Calculated properties

cubic CoPtZn$_{2}$ in Fm-3m; r²SCAN; interband ε2 (0.5 eV) 35; interband ε2 (0.75 eV) 47; interband ε2 (1 eV) 58; interband ε2 (1.25 eV) 42; interband ε2 (1.5 eV) 31; interband ε2 (2 eV) 16
monoclinic Ti$_{2}$Mn$_{2}$C$_{3}$ in C2/m; r²SCAN; nearest neighbours (Mn–C) 1.99 Å; nearest neighbours (Ti–C) 2.09 Å